At the r2SCAN + Landauer transport level, the Σ35 (513)[11-2] symmetric tilt grain boundary in fcc Ag (remark: this method missed its lab check) shows a RA of 0.0948 fΩ m², a mean probability of electron backscattering at the interface of 7.79 % and a Landauer conductance per unit cross-sectional area of 0.8214 ×10¹⁵ S/m².

At the HSE06 level, F on O's site next to N on O's site in monoclinic HfO2 (P21/c) (charge -1, spin 1/2, on the O site with 4 Hf at a mean 2.20 Å and the O site with 3 Hf at a mean 2.08 Å, about C1 symmetry, nucleus: Hf with 6 O at 2.07 to 2.28 Å and 1 F at 2.17 Å, with the most spin) shows a site spin magnetisation (Voronoi-cell integration) of 0.277 electrons, an atomic s spin population ρs (PAW sphere) of 0.002 electrons, an atomic p spin population ρp (PAW sphere) of 0.003 electrons and a d-orbital spin population in the atom's PAW sphere of 0.241 electrons.